Computed values

[hybrid DFT (HSE06)] Tl₂AgCuS₂ [#72]: calculated VBM–CBM gap = 0.94 eV
[r2SCAN+rVV10] Ba₂Ca₂Sb₂Se [#139]: calculated VBM–CBM gap = 0.77 eV
[hybrid DFT (HSE06)] NaSm₂US₆ [#146] (remark: 4f levels left out): calculated VBM–CBM gap = 2.86 eV
[hybrid DFT (HSE06)] ZrCoNiAl [#216]: calculated VBM–CBM gap = 0.00 eV
[hybrid DFT (HSE06)] C₄H₅N₃S [#2]: calculated VBM–CBM gap = 4.89 eV
[GW (G₀W₀@r2SCAN)] Sr₃Sc(BO₃)₃ [#148]: calculated VBM–CBM gap = 8.18 eV
[hybrid DFT (HSE06)] MoSi2-type OsAl₂: calculated VBM–CBM gap = 0.99 eV
[hybrid DFT (HSE06)] RbAlH₂ [#62]: calculated VBM–CBM gap = 1.81 eV
[hybrid DFT (HSE06)] C8H6CaO5 [P21/c]: calculated VBM–CBM gap = 4.83 eV
[hybrid DFT (HSE06)] Rb₃Ce₂ScSe₆ [#12]: calculated VBM–CBM gap = 2.79 eV
[hybrid DFT (HSE06)] YbGe(PO₄)₂ [#15]: calculated VBM–CBM gap = 1.83 eV
[hybrid DFT (HSE06)] PbNdInCl₆ [#163] (remark: 4f levels left out): calculated VBM–CBM gap = 4.31 eV
[hybrid DFT (HSE06)] Na₄LiOsO₆ [#12]: calculated VBM–CBM gap = 1.55 eV
[hybrid DFT (HSE06)] RbFe₂SnBr₈ [#1]: calculated VBM–CBM gap = 2.07 eV
[DFT (r2SCAN)] Ir2CuB2 [I4/mmm]: calculated VBM–CBM gap = 0.00 eV
[hybrid DFT (HSE06)] BaNiHfS₃ [#11]: calculated VBM–CBM gap = 0.00 eV
[hybrid DFT (HSE06)] C₁₀H₁₈N₂S₂ [#15]: calculated VBM–CBM gap = 2.67 eV
[hybrid DFT (HSE06)] MnPaCl₆ [#162]: calculated VBM–CBM gap = 2.57 eV
[hybrid DFT (HSE06)] KV₄O₁₀ [#8]: calculated VBM–CBM gap = 0.00 eV
[r2SCAN+rVV10] C₆H₅ClN₂O₂ [#2]: calculated VBM–CBM gap = 2.05 eV
[DFT (r2SCAN)] Y₆NiCu₂ [#71]: calculated VBM–CBM gap = 0.00 eV
[hybrid DFT (HSE06)] NaNpTe2O8 [P-1]: calculated VBM–CBM gap = 2.24 eV
[hybrid DFT (HSE06)] C9H8O4S [P-1]: calculated VBM–CBM gap = 3.33 eV
[DFT (r2SCAN)] In₄Ga₅Sn₂ [#10]: calculated VBM–CBM gap = 0.00 eV